Computed values

Task: estimate the GGA-PBEsol result for SrSnSe2 [P4/mmm] (remark: doubtful: the cell and its end members may not have kept one structure).
Answer: excess enthalpy over a mechanical mixture of Fm-3m SnSe and Fm-3m SrSe 21.44 meV/atom

Task: estimate the r²SCAN result for wurtzite MgTe (+1.5% shear strain between [11-20] and [0001]).
Answer: E(ε) − E(0) 0.277 meV/atom and shearing stress 0.176 GPa

Task: estimate the AM05 result for GaSnAgF6 [P312] (at 20 GPa).
Answer: average volume per atom 11.8 Å^3/atom

Task: estimate the HSE06 result for HfOS [P4/nmm].
Answer: calculated min. direct gap 1.955 eV